* 1L-BN/1L-HgI2: r²SCAN+rVV10 with HSE06 band edges conduction-band edge of BN above that of HgI2 2.87 eV
* 1L-WTeS/1L-Mo0.75W0.25S2: r²SCAN+rVV10 with HSE06 band edges conduction-band edge of WTeS above that of Mo0.75W0.25S2 -0.275 eV
* 1L-WTeSe/1L-PbI2: r²SCAN+rVV10 with HSE06 band edges conduction-band edge of WTeSe above that of PbI2 0.350 eV
* 1L-SiH/1L-MoSe2: r²SCAN+rVV10 with HSE06 band edges conduction-band edge of SiH above that of MoSe2 1.17 eV
* 1L-PbFI/1L-MoTeS: r²SCAN+rVV10 with HSE06 band edges conduction-band edge of PbFI above that of MoTeS 0.568 eV
* 1L-antimonene/1L-PtTeSe: r²SCAN+rVV10 with HSE06 band edges conduction-band edge of antimonene above that of PtTeSe 0.783 eV
* 1L-PtSeS/1L-MgAl2Se4: r²SCAN+rVV10 with HSE06 band edges conduction-band edge of PtSeS above that of MgAl2Se4 -1.28 eV
* 1L-CaFI/1L-WSeTe: r²SCAN+rVV10 with HSE06 band edges conduction-band edge of CaFI above that of WSeTe 1.35 eV
* Mg(OH)2 on Sb2Te3: r²SCAN+rVV10 with HSE06 band edges conduction-band edge of Mg(OH)2 above that of Sb2Te3 3.40 eV
* 1L-BN/1L-ZrSe3: r²SCAN+rVV10 with HSE06 band edges conduction-band edge of BN above that of ZrSe3 3.51 eV
* 1L-CdPSe3/1L-InSe: r²SCAN+rVV10 with HSE06 band edges conduction-band edge of CdPSe3 above that of InSe 0.198 eV
* 1L-SnO/1L-WTe2: r²SCAN+rVV10 with HSE06 band edges conduction-band edge of SnO above that of WTe2 1.42 eV
* 1L-MoTeS/1L-PtSeTe: r²SCAN+rVV10 with HSE06 band edges (remark: unreliable, as it has next to no gap) conduction-band edge of MoTeS above that of PtSeTe -0.840 eV
* 1L-MoTe2/1L-PtTeS: r²SCAN+rVV10 with HSE06 band edges (remark: unreliable, as it has next to no gap) conduction-band edge of MoTe2 above that of PtTeS 1.16 eV
* Mo0.25W0.75S2 on MoTe2: r²SCAN+rVV10 with HSE06 band edges conduction-band edge of Mo0.25W0.75S2 above that of MoTe2 -0.155 eV
* MgCl2 on BiITe: r²SCAN+rVV10 with HSE06 band edges conduction-band edge of MgCl2 above that of BiITe 2.84 eV